Computed values

We ran GGA-PBE on rhombohedral perovskite AlLaO3 and found that its hole mass (harmonic mean over directions) is 1.669 m_e.
We ran AM05 on B1 hafnium nitride and found that its density of states within about 0.2 eV of the Fermi level is 0.300 states/eV per atom and its mean Fermi velocity is 11.05 10⁵ m/s.
When Nb3MoSe8 (Pmm2) (-1.5% equibiaxial strain in (010)) is calculated with rev-vdW-DF2 (remark: doubtful), the energy relative to the unstrained cell is 5.365 meV/atom.
We ran GGA-PBE on Ga3Al2N2As3 (R3m) (-1.5% uniaxial strain along [0001]) and found that its volume is 18 Å³/atom.
We ran DFT-LDA on TaNbC2 (P-6m2) and found that its lattice constant a is 3.008 Å, its lattice constant c is 5.682 Å, its density is 11.11 g/cm³, its mean distance to the nearest neighbour is 2.241 Å, its shortest distance from Nb to its first shell of neighbours is 2.249 Å and its longest distance from Nb to its first shell of neighbours is 2.249 Å.
When B2 CoTi (Pm-3m) is calculated with EAM (force field), the volume is 14 Å³/atom.
We ran rVV10 on GaB3N2As2 (Pmm2) and found that its volume is 15 Å³/atom.
When Pb2TiRuO6 (Pmm2) (-1.6% biaxial strain in the (001) plane) is calculated with vdW-DF-cx, the largest spin moment on one atom is 0.235 μB.
When AsGa2AlN4 (P-4m2) (at 6 GPa) is calculated with r²SCAN+D4, the computed band gap is 0.0 eV.
We ran GGA-PBEsol on MgGa2GeN4 (I-4) (+1.5% equibiaxial strain in (001)) and found that its computed smallest direct gap is 1.868 eV.
When WS3 (Pm-3m) is calculated with PET-OMAD-S (machine-learned potential) (remark: without LO-TO splitting), the top optical phonon is 392 cm-1.
When FeSi-type ruthenium monosilicide is calculated with MACE-MPA-0 (machine-learned potential), the volume is 13 Å³/atom.
When Sb2AsPF (C2/m) (-1% equibiaxial strain in (001)) is calculated with PBE+D3(BJ), the longest distance from As to its first shell of neighbours is 2.711 Å and the strain normal to the (001) plane is 0.773 %.
When BaCrSb2 (I4/mmm) (at 4.5 GPa) is calculated with GGA-PBEsol, the net moment is 0.0 μB/atom.
We ran MACE-MPA-0 (machine-learned potential) on HfTiN2 (C2/m) (+4.5% equibiaxial strain in (100)) and found that its energy relative to the unstrained cell is 56.63 meV/atom and its mean in-plane stress, positive in tension is 18.51 GPa.
When titanium dioxide(B) (ε = +1.5% along [010], all other strain components zero) is calculated with GFN1-xTB (tight binding) (remark: doubtful), the hole mass (harmonic mean over directions) is 4.721 m_e. In the lab, unstrained TiO2 (anatase, I41/amd) shows a hole mass of 0.8 m_e (298 K).
When FeCo3 (P4/mmm) (+1% equibiaxial strain in (100)) is calculated with AM05, the density of states within about 0.2 eV of the Fermi level is 1.114 states/eV per atom, the mean Fermi velocity is 2.949 10⁵ m/s, the spin polarisation near the Fermi level is -70.32 % and the largest spin moment on one atom is 2.601 μB.
We ran LDA+SOC on Sn2S3Se (P2/m) (remark: doubtful: it includes the strain energy of another functional's geometry) and found that its energy of formation is -0.5 eV/atom.
When TaSi3C4 (P3m1) is calculated with PET-OMAD-S (machine-learned potential), the elastic constant C44 is 80.38 GPa, the Poisson's ratio (Hill average) is 0.255, the longitudinal speed of sound in a polycrystal is 8.046 km/s, the transverse speed of sound in a polycrystal is 4.615 km/s and the elastic Debye temperature is 680.9 K.
We ran PW91 on rock-salt ZnO (Fm-3m) (+2% uniaxial strain along [110]) and found that its computed smallest direct gap is 1.885 eV. Experimentally, unstrained ZnO (wurtzite, P63mc) has a band gap of 3.2 eV.
We ran GGA-PBEsol on inverse perovskite strontium lithium hydride (Pm-3m) and found that its computed smallest direct gap is 2.701 eV.
When strontium zirconium selenide (SrZrSe3) (P6_3/mmc) (at 2 GPa) is calculated with GGA-PBE, the computed band gap is 0.0 eV.
We ran GW (G0W0@PBE) on alpha-cesium tin iodide (uniaxially strained by +2% along [001]) and found that its computed band gap is 0.8 eV.
We ran r²SCAN on Ga4NPAs2 (Ama2) (remark: doubtful: it includes the strain energy of another functional's geometry) and found that its energy of formation is -0.4 eV/atom.